Calculated properties

gaseous MoCpH, name: (cyclopentadienyl)hydridomolybdenum by r2SCAN-D4//ωB97X-D3(BJ) (remark: a ground state's spin is unsure) → quintet-state electronic energy with respect to the triplet state 0.05 eV
cyclo[CH(SiCl)CHCHCHCH]* -> (Cp)* + SiCl* on Si-terminated NiSi2(111) by r2SCAN+rVV10//rev-vdW-DF2 (remark: the same calculation in rev-vdW-DF2 missed its lab check) → transition-state energy relative to the adsorbed reactant 0.86 eV
Σ31 (7-32)[11-2] symmetric tilt grain boundary in CsCl-type RhAl by RPBE (remark: not checked against measurements) → W_sep 2.59 J/m^2
polar o-ZrO2 with 6.25% of the cations replaced by Ce, (111)-oriented film at -2% epitaxial strain, biaxial, one Zr30Ce2O64 special quasirandom structure, uniform switching through the Pbcm phase, oxygen ions passing through the cation planes by GGA-PBEsol (remark: not checked against measurements) → energy barrier for polarization reversal 120.2 meV per formula unit, end-point energy difference of the switching path (final minus initial) at fixed dopant arrangement 5.1 meV per formula unit, spontaneous polarization P_s (half the switched charge along c) 66.5 μC/cm2
the gas-phase reaction Co(thd)3 → Co(thd)2 + thd, thd: 2,2,6,6-tetramethyl-3,5-heptanedionato by a collision-limit estimate on PBE0-D3(BJ) (remark: not checked against measurements; the functionals disagree widely) → log10 of an upper bound on the high-pressure rate constant in s⁻¹ at 200 °C 2.5, log10 of an upper bound on the high-pressure rate constant in s⁻¹ at 300 °C 6.2, log10 of an upper bound on the high-pressure rate constant in s⁻¹ at 400 °C 8.8
the gas-phase dissociative ionization e⁻ + As(O)H2 → As(O)H + H⁺ + 2 e⁻ by PBE0-D3(BJ)//ωB97X-D3(BJ) (remark: not checked against measurements) → thermochemical reaction threshold ΔE(0 K) 15.42 eV
monolayer GeS in the SnS structure, -2% in-plane biaxial strain, relaxed starting from a polar phase by r²SCAN (remark: not checked against measurements) → armchair-direction cell parameter 4.596 Å, lattice parameter (zigzag) 3.465 Å, thickness measured from the bottom atomic plane to the top atomic plane 2.62 Å, polar shift of the metal sublattice along the armchair direction 0.682 Å, 2D in-plane polarization P_in 570 pC/m, cation effective charge over the full polar displacement 4.2 e
TiIrGe (Pnma), relaxed using the r2SCAN functional, b the shortest axis and c the longest by r2SCAN + spin-orbit coupling + Boltzmann transport with a constant mean free path (remark: the same calculation in r2SCAN missed its lab check) → ordinary Hall coefficient for B ∥ a and ω_cτ ≪ 1 at 295 K (R_H < 0 for electrons) -1.49 ×10⁻¹⁰ m³/C, ordinary R_H at 295 K (H ∥ b, low-field limit, negative if electron-like) 0.042 ×10⁻¹⁰ m³/C, low-field ordinary Hall coefficient R_H at 295 K for B ∥ c -2.27 ×10⁻¹⁰ m³/C, low-field ordinary Hall constant at 295 K, averaged over field directions (positive if hole-like) -1.24 ×10⁻¹⁰ m³/C